Compound & Space group & System & Functional & Result & expt. \\
\hline
KLa2CuSe4 & Cmcm & - & HSE06 & calculated lowest direct bandgap 1.88 eV; bandgap calculated with spin–orbit coupling (SOC) 1.72 eV & - \\
ErRhP & I41md & - & r2SCAN & average volume per atom 18.0 Å^3/atom & - \\
Cd(SH)Br & Pmn21 & - & r²SCAN+rVV10 & net spin moment 0.00 μB/atom & - \\
CuPt-ordered In$_{0.5}$Ga$_{0.5}$P & R3m, #160 & - & HSE06+D3 & formation energy from the elements -0.36 eV/atom & - \\
Ti3Pd5 & P4/mmm & (110) surface & PBEsol & surface formation energy 1.74 J/m2 & - \\
stannite-type CdCu$_2$GeTe$_4$ & - & (001) slab & RPBE & energy of hydrogen adsorption with the revised Perdew–Burke–Ernzerhof (RPBE) functional 0.96 eV & - \\
Cd$_7$Mg$_8$O$_{16}$Sr & P$\bar{1}$, #2 & - & r²SCANh & bandgap calculated with spin–orbit coupling (SOC) 3.02 eV; theoretical density 6.08 g cm⁻³; decomposition energy (negative if stable) 81 meV atom⁻¹ & - \\
Ag$_4$Al$_4$Y$_3$ & Immm, #71 & (100) slab & r2SCAN & work function φ 3.85 eV & - \\
AsP$_3$Si$_2$Zn$_2$ & C2, #5 & (30$\bar{1}$) slab & r2SCAN & surface formation energy 0.95 J/m2 & - \\
Cu48GaSn15 & Fmm2 & - & r2SCAN & formation energy from the elements 0.02 eV/atom & - \\
CaF$_5$In & C2/c, #15 & (11$\bar{2}$) slab & the study of adsorption in HSE06 (starting from r²SCAN's structures) & ΔE$_{ads}$(CO) at the HSE06 level -0.349 eV & - \\
La2Cu2Ag & Cmmm & (111) surface & r2SCAN & work function φ 3.01 eV & - \\
cadmium sulphide & P6$_3$mc, #186 & - & HSE06 & calculated lowest direct bandgap 2.15 eV & CdS (cubic, F-43m): band gap 2.5 eV (direct) \\
BiTiNbO6 & P1 & - & r2SCAN & net spin moment 0.00 μB/atom & - \\
zinc-blende magnesium telluride & - & (110) slab, atoms: as cut, against: water & r²SCAN+rVV10 & ionisation energy I at the semilocal level 5.26 eV; depth of the conduction band minimum below the vacuum level in semilocal DFT 2.18 eV & - \\
InO$_4$Os & P2$_1$/c, #14 & - & r2SCAN & net spin moment 0.00 μB/atom & - \\
niobium dioxyfluoride & Cc, #9 & - & r²SCAN+rVV10, averaged at 300 K & average hole effective mass 3.29 m0 & - \\
CsO$_2$Tl & R$\bar{3}$m, #166 & - & vdW-DF-cx & average volume per atom 18.1 Å^3/atom & - \\
La3Ir3O11 & Pn-3 & - & r2SCAN & shear modulus of elasticity 57 GPa; Young modulus 152 GPa & - \\
FeSi$_2$Ta & Pbam, #55 & - & r2SCAN & formation energy from the elements -0.43 eV/atom & - \\
Hf$_4$N & Cmce, #64 & - & r2SCAN & formation energy from the elements -0.84 eV/atom & - \\
TCNE & P2$_1$/c, #14 & - & r²SCAN+rVV10 & formation energy from the elements 0.65 eV/atom & - \\
Zn8ZrSn15O40 & Cm & - & r²SCANh & calculated bandgap energy 2.78 eV & - \\
Al2SbAs & P-4m2 & - & DD-RSH-CAM with spin-orbit coupling & calculated DD-RSH-CAM direct–fundamental gap difference E$_g$,dir − E$_g$ 0.00 eV & - \\